Simulation summary

D019 Mn3Ge, Sc replacing Mn, 1 out of 18
functional: DFT (LDA)
remark: doubtful: it includes the strain energy of another functional's geometry
substitutional energy: -4.85 eV

AlInMg (I4mm)
functional: DFT (LDA)
mean density of states in a window of roughly ±0.4 eV centred on EF: 0.450 states/eV per atom

Hf2RhZn (P4/mmm), (110) surface, 11.6 Å film
functional: DFT-r2SCAN
mean density of states in a window of roughly ±0.2 eV centred on EF: 0.778 states/eV per atom

ScPt2In (Fm-3m), (110) surface, 4.6 Å film
functional: DFT-HSE06
remark: doubtful
E_vac − EF: 3.91 eV

Rh2Ta(001) surface (Cmcm), 5.8 Å thin film
functional: r²SCAN+SOC
E_vac − EF: 4.71 eV

WAl2O6(11-20) surface (P-31m), 7.2 Å thin film
functional: DFT-HSE06
remark: doubtful: the cell's symmetry or starting geometry may have kept it from a lower structure
theoretical Eg: 3.54 eV

Ni4AuAl3 (P4/mmm), Pb substituting for Al (site 1 of 3), 1 in 12
functional: DFT (LDA)
remark: doubtful: it includes the strain energy of another functional's geometry
substitutional energy: 3.45 eV

In6AlP2As5 (Cm), neutral Al-on-P antisite (next to 4 In), 42-atom cell, from the pure elements
functional: MACE-MPA-0 (machine-learned potential)
formation enthalpy: 1.50 eV

Pt2Pd3Cu (P4/mmm), (110) surface, 7.8 Å film
functional: optB88-vdW
E_vac − EF: 5.47 eV

Ti2Ga5 (P4/mbm), (100) surface, 13.6 Å film
functional: v2-sregTM
E_vac − EF: 3.95 eV

Zn4FeZr (F-43m), neutral Zr vacancy, cell size N_atoms = 24
functional: DFT (LDA)
total spin moment per cell: 4 μ_B
largest atomic spin magnetic moment: 1.631 μ_B

LiNbO3-type zinc metastannate (R3c)
functional: HSE12s
theoretical largest energy gap near the Fermi level: 3.600 eV
theoretical highest occupied to lowest unoccupied eigenvalue gap: 3.600 eV
lab value: band gap 3.4 eV

La4NP2Bi (Cmcm), neutral La vacancy (next to 2 N), 32-site supercell, all Δμ = 0 relative to the elemental phases
functional: r²SCAN+SOC
remark: doubtful: it includes the strain energy of another functional's geometry
formation enthalpy: 6.02 eV

YLaMg (I4mm)
functional: PET-MAD-S 1.6 (machine-learned potential)
ΔHf: -0.06 eV atom⁻¹

AlBN2(11-20) surface (R3m), 5.7 Å thin film
functional: DFT-HSE06
EA: 2.13 eV

AuAg2Pt3Mg6Ba3 (Fmm2)
functional: HSEsol
mean density of states in a window of roughly ±0.4 eV centred on EF: 0.369 states/eV per atom